luzonite-type InGa3P4 [P-43m] was studied in r²SCAN+rVV10, where its volume per atom equals 21.4 A^3/atom.